Simulation summary

| formula | symmetry | system | theory | result |
|---|---|---|---|---|
| GaInAsSb | R3m | - | optB88-vdW | DOS near E_F (about ±0.4 eV) 0.129 states/eV per atom |
| Zr4HfN5 | I4/m | N-site Cl (Cl_N) (next to 2 Hf and 4 Zr), 1 of 20 replaced | DFT (PBE) | lattice parameter a 7.311 Å; c 4.625 Å; average nearest-neighbor distance at the 6-coordinate dopant site 2.554 Å; volumetric strain based on volume per atom 2.631 % |